Computed values

formula & symmetry & functional & energy of mixing from Ag3NO3Se and Ag3NO3S in the R3c structure [meV/atom] \\
\hline
Ag₆N₂O₆SeS & R3 & r2SCAN+rVV10 & 1.886 \\